Calculated properties

Calculations on Ga3P2As (I-4m2) (-3% biaxial strain in the (001) plane) with PET-OMat-S (machine-learned potential) yield a minimum optical phonon frequency ω<sub>min</sub> at the Γ point (imaginary modes negative) of 74.45 cm^-1.

With PET-OMat-S (machine-learned potential), we obtain for tetragonal Al<sub>2</sub>InIr<sub>3</sub> (P4/mmm) a minimum optical phonon frequency ω<sub>min</sub> at the Γ point (imaginary modes negative) of 59.48 cm^-1.